{"compound": "α-quartz SiO2", "space_group": "P3221", "system": "Ga on Si's site next to interstitial H, net spin 1 μB at charge -1 and 0 μB at charge -2, in a metastable form at charge -2", "method": "HISS", "remark": "it has rearranged away from the named sites; one charge is never the lowest (negative U); the pair isn't bound at some charges; such values missed their lab check", "energy released on relaxing charge state -1 from the equilibrium geometry of charge state -2 to its own [eV]": 2.50, "Huang-Rhys parameter for charge state -1, from the relaxed geometry of charge state -2": 110, "effective phonon energy ħΩ in charge state -1, along the -1/-2 configuration coordinate [meV]": 21, "energy released on relaxing charge state -2 from the equilibrium geometry of charge state -1 to its own [eV]": 2.10, "Huang-Rhys parameter for charge state -2, from the relaxed geometry of charge state -1": 64, "effective phonon energy ħΩ in charge state -2, along the -1/-2 configuration coordinate [meV]": 29}
{"compound": "Si", "system": "gold substitutional paired with an aluminum substitutional, N↑ − N↓ equivalent to 1 μB at q = -1 and 0 μB at q = -2", "method": "HISS", "remark": "such values missed their lab check", "energy released on relaxing charge state -1 from the equilibrium geometry of charge state -2 to its own [eV]": 0.16, "Huang-Rhys parameter for charge state -1, from the relaxed geometry of charge state -2": 9.7, "effective phonon energy ħΩ in charge state -1, along the -1/-2 configuration coordinate [meV]": 16, "energy released on relaxing charge state -2 from the equilibrium geometry of charge state -1 to its own [eV]": 0.15, "Huang-Rhys parameter for charge state -2, from the relaxed geometry of charge state -1": 9.5, "effective phonon energy ħΩ in charge state -2, along the -1/-2 configuration coordinate [meV]": 16}
{"compound": "beta-Si3N4", "space_group": "#176", "system": "osmium-for-silicon substitution, N↑ − N↓ equivalent to 1 μB at q = +1 and 0 μB at q = 0", "method": "hybrid DFT (HSE06)", "remark": "such values missed their lab check", "energy released on relaxing charge state +1 from the equilibrium geometry of charge state 0 to its own [eV]": 0.67, "Huang-Rhys parameter for charge state +1, from the relaxed geometry of charge state 0": 14, "effective phonon energy ħΩ in charge state +1, along the +1/0 configuration coordinate [meV]": 37, "energy released on relaxing charge state 0 from the equilibrium geometry of charge state +1 to its own [eV]": 0.69, "Huang-Rhys parameter for charge state 0, from the relaxed geometry of charge state +1": 14, "effective phonon energy ħΩ in charge state 0, along the +1/0 configuration coordinate [meV]": 39}
{"compound": "GaN", "system": "platinum in an interstitial position, N↑ − N↓ equivalent to 1 μB at q = +1 and 0 μB at q = 0", "method": "DFT (r2SCAN)", "remark": "such values missed their lab check", "energy released on relaxing charge state +1 from the equilibrium geometry of charge state 0 to its own [eV]": 0.50, "Huang-Rhys parameter for charge state +1, from the relaxed geometry of charge state 0": 11, "effective phonon energy ħΩ in charge state +1, along the +1/0 configuration coordinate [meV]": 37, "energy released on relaxing charge state 0 from the equilibrium geometry of charge state +1 to its own [eV]": 0.53, "Huang-Rhys parameter for charge state 0, from the relaxed geometry of charge state +1": 11, "effective phonon energy ħΩ in charge state 0, along the +1/0 configuration coordinate [meV]": 40}
{"compound": "AlN", "system": "vacancy on the aluminum sublattice paired with an yttrium-for-aluminum substitution, spin-polarized, total moment 2 μB at charge state +1 and 3 μB at charge state 0, not the lowest-energy structure but a metastable one at charge state +1", "method": "DFT (r2SCAN)", "remark": "the same atoms are lower as another defect; may be a broken-symmetry spin state; the spin is unsure; such values missed their lab check", "energy released on relaxing charge state +1 from the equilibrium geometry of charge state 0 to its own [eV]": 0.46, "Huang-Rhys parameter for charge state +1, from the relaxed geometry of charge state 0": 10, "effective phonon energy ħΩ in charge state +1, along the +1/0 configuration coordinate [meV]": 31, "energy released on relaxing charge state 0 from the equilibrium geometry of charge state +1 to its own [eV]": 0.52, "Huang-Rhys parameter for charge state 0, from the relaxed geometry of charge state +1": 12, "effective phonon energy ħΩ in charge state 0, along the +1/0 configuration coordinate [meV]": 31}
{"compound": "zinc blende Si0.5Ge0.5", "system": "germanium self-interstitial, chemically ordered alloy, total spin moment of 0 μ_B in the +2 charge state and 1 μ_B in the +1 charge state", "method": "hybrid DFT (HSE06)", "remark": "one charge is never the lowest (negative U); such values missed their lab check", "energy released on relaxing charge state +2 from the equilibrium geometry of charge state +1 to its own [eV]": 0.10, "Huang-Rhys parameter for charge state +2, from the relaxed geometry of charge state +1": 6.0, "effective phonon energy ħΩ in charge state +2, along the +2/+1 configuration coordinate [meV]": 16, "energy released on relaxing charge state +1 from the equilibrium geometry of charge state +2 to its own [eV]": 0.08, "Huang-Rhys parameter for charge state +1, from the relaxed geometry of charge state +2": 5.0, "effective phonon energy ħΩ in charge state +1, along the +2/+1 configuration coordinate [meV]": 15}
{"compound": "monoclinic ZrO2", "space_group": "P21/c", "system": "Rh on Zr's site, net spin 3 μB at charge +2 and 2 μB at charge +1", "method": "DD-r2SCAN", "remark": "the same atoms are lower as another defect; such values missed their lab check", "energy released on relaxing charge state +2 from the equilibrium geometry of charge state +1 to its own [eV]": 0.93, "Huang-Rhys parameter for charge state +2, from the relaxed geometry of charge state +1": 23, "effective phonon energy ħΩ in charge state +2, along the +2/+1 configuration coordinate [meV]": 34, "energy released on relaxing charge state +1 from the equilibrium geometry of charge state +2 to its own [eV]": 1.20, "Huang-Rhys parameter for charge state +1, from the relaxed geometry of charge state +2": 28, "effective phonon energy ħΩ in charge state +1, along the +2/+1 configuration coordinate [meV]": 37}
{"compound": "zinc-blende InP", "space_group": "F-43m", "system": "Ga on P's site, net spin 2 μB at charge +2 and 3 μB at charge +1", "method": "HISS", "remark": "one charge is never the lowest (negative U); the same atoms are lower as another defect; the spin is unsure; from an extrapolated curve; such values missed their lab check", "energy released on relaxing charge state +2 from the equilibrium geometry of charge state +1 to its own [eV]": 0.39, "Huang-Rhys parameter for charge state +2, from the relaxed geometry of charge state +1": 40}
{"compound": "monoclinic HfO2", "space_group": "#14", "system": "tin-for-hafnium substitution, N↑ − N↓ equivalent to 0 μB at q = 0 and 1 μB at q = -1", "method": "hybrid DFT (HSE06)", "remark": "one charge is never the lowest (negative U); such values missed their lab check", "energy released on relaxing charge state 0 from the equilibrium geometry of charge state -1 to its own [eV]": 1.36, "Huang-Rhys parameter for charge state 0, from the relaxed geometry of charge state -1": 24, "effective phonon energy ħΩ in charge state 0, along the 0/-1 configuration coordinate [meV]": 51, "effective phonon energy ħΩ in charge state -1, along the 0/-1 configuration coordinate [meV]": 42}
{"compound": "4H-SiC", "space_group": "#186", "system": "sulfur-for-carbon substitution, at the h site of C, total magnetic moment 0 μ_B for q = +2 and 1 μ_B for q = +1", "method": "DFT (r2SCAN)", "remark": "from an extrapolated curve; such values missed their lab check", "energy released on relaxing charge state +1 from the equilibrium geometry of charge state +2 to its own [eV]": 0.39, "Huang-Rhys parameter for charge state +1, from the relaxed geometry of charge state +2": 8.1}
{"compound": "alpha-Al2O3", "space_group": "#167", "system": "vacancy on the aluminum sublattice, N↑ − N↓ equivalent to 3 μB at q = +2 and 2 μB at q = +1", "method": "DFT (r2SCAN)", "remark": "the same atoms are lower as another defect; the spin is unsure; from an extrapolated curve; such values missed their lab check", "energy released on relaxing charge state +2 from the equilibrium geometry of charge state +1 to its own [eV]": 0.74, "Huang-Rhys parameter for charge state +2, from the relaxed geometry of charge state +1": 11}
{"compound": "InGaZnO4", "space_group": "#10", "system": "vacancy on the oxygen sublattice paired with a silicon-for-gallium substitution, cation-ordered cell, O site with 1 Ga + 3 In neighbours and average bond length 2.15 Å, M = 0 μB at charge +3, M = 1 μB at charge +2", "method": "HISS", "remark": "one charge is never the lowest (negative U); the pair isn't bound at some charges; such values missed their lab check", "energy released on relaxing charge state +3 from the equilibrium geometry of charge state +2 to its own [eV]": 1.16, "Huang-Rhys parameter for charge state +3, from the relaxed geometry of charge state +2": 55, "effective phonon energy ħΩ in charge state +3, along the +3/+2 configuration coordinate [meV]": 18, "effective phonon energy ħΩ in charge state +2, along the +3/+2 configuration coordinate [meV]": 19, "PL FWHM (0 K, hole capture, initial charge +2) [eV]": 0.43}
{"compound": "beta-Ga2O3", "system": "manganese-for-gallium substitution, gallium site having 6 oxygen neighbours, mean distance 2.00 Å, excess of spin-up over spin-down worth 4 μB at charge 0 and 5 μB at charge -1", "method": "DFT (r2SCAN)", "remark": "such values missed their lab check", "energy released on relaxing charge state 0 from the equilibrium geometry of charge state -1 to its own [eV]": 1.23, "Huang-Rhys parameter for charge state 0, from the relaxed geometry of charge state -1": 24, "effective phonon energy ħΩ in charge state 0, along the 0/-1 configuration coordinate [meV]": 46, "effective phonon energy ħΩ in charge state -1, along the 0/-1 configuration coordinate [meV]": 40}
{"compound": "cubic In2O3", "system": "oxygen self-interstitial, N↑ − N↓ equivalent to 1 μB at q = +1 and 0 μB at q = 0", "method": "hybrid DFT (HSE06)", "remark": "from an extrapolated curve; such values missed their lab check", "energy released on relaxing charge state +1 from the equilibrium geometry of charge state 0 to its own [eV]": 1.19, "Huang-Rhys parameter for charge state +1, from the relaxed geometry of charge state 0": 33}
{"compound": "diamond-cubic Ge", "space_group": "Fd-3m", "system": "Os on Ge's site, net spin 0 μB at charge 0 and 1 μB at charge -1", "method": "hybrid DFT (HSE06)", "remark": "such values missed their lab check", "energy released on relaxing charge state 0 from the equilibrium geometry of charge state -1 to its own [eV]": 0.12, "Huang-Rhys parameter for charge state 0, from the relaxed geometry of charge state -1": 10, "effective phonon energy ħΩ in charge state 0, along the 0/-1 configuration coordinate [meV]": 12, "effective phonon energy ħΩ in charge state -1, along the 0/-1 configuration coordinate [meV]": 11, "PL FWHM (0 K, hole capture, initial charge -1) [eV]": 0.09}
{"compound": "hexagonal La2O3", "space_group": "#164", "system": "vacancy on the oxygen sublattice, at the O site with 4 La neighbors (average distance 2.39 Å), spin moment 0 μB in the +2 charge state and 1 μB in the +1 charge state, with the +1 charge state in a metastable structure", "method": "hybrid DFT (HSE06)", "remark": "such values missed their lab check", "energy released on relaxing charge state +2 from the equilibrium geometry of charge state +1 to its own [eV]": 1.08, "Huang-Rhys parameter for charge state +2, from the relaxed geometry of charge state +1": 40, "effective phonon energy ħΩ in charge state +2, along the +2/+1 configuration coordinate [meV]": 22, "energy released on relaxing charge state +1 from the equilibrium geometry of charge state +2 to its own [eV]": 1.12, "Huang-Rhys parameter for charge state +1, from the relaxed geometry of charge state +2": 41, "effective phonon energy ħΩ in charge state +1, along the +2/+1 configuration coordinate [meV]": 22}